Computed values

MnCo3C [Pm-3m], transition: Curie; PBE linear response, Monte Carlo; Curie temperature by linear response 482 K
MgSO3 [R-3]; vdW-DF3-opt2; calculated excess of a free layer's least direct gap over its band gap 0.20 eV; depth of a free layer's highest filled level below the vacuum's 6.56 eV; step in the vacuum level across a free layer 0.00 eV; calculated excess of a free layer's band gap over the crystal's 0.60 eV; net moment of a free layer 0 μB per nm²
PbIF [P4/nmm]; HSE; calculated least direct gap 2.63 eV
uranium iridium silicide UIrSi [No. 62]; r²SCAN; density 13.83 g/cm³; states at Fermi level 0.47 per eV per atom
Heusler ScNi2Ga; r²SCAN; shear modulus 56.6 GPa; Young's modulus 150 GPa
sodium copper beryllium phosphide Na2CuBe3P3 [No. 186]; r2SCAN+rVV10; volume 15.7 Å³/atom
potassium manganese molybdenum fluoride KMnMoF6 [No. 216]; GGA-PBE; largest atomic moment 4.16 μB; magnetisation 0.16 T; lead of parallel spins over the best other order -26 meV per magnetic atom
lanthanum palladium antimonide LaPd2Sb2 [No. 129]; r²SCAN; formation energy -0.95 eV/atom
K2NaPdF6 [I4/mmm]; r²SCAN; formation energy -2.48 eV/atom
Pd-Pt-Cu-Zn compound Pd3Pt3Cu2Zn4 [No. 123]; r²SCAN; volume 13.8 Å³/atom
Hf-Ti-Fe compound HfTiFe4 [No. 216]; r²SCAN; largest atomic moment 2.49 μB; magnetisation 0.99 T; size of the spin polarisation at Fermi level 4 %
AgSbSBr2 [No. 63]; optB86b-vdW; volume 25.4 Å³/atom